DFT results

compound	space group	functional	shear modulus [GPa]	Young's modulus [GPa]
Ni24OsSi7	Pm-3m	PBEsol	114	296
Ni₂CoSi₆	Immm	r2SCAN	90	233
strontium selenite	P2₁/c	r2SCAN+rVV10	27	70
Ga₃Ru₂La₂	P1̄	r2SCAN	31	83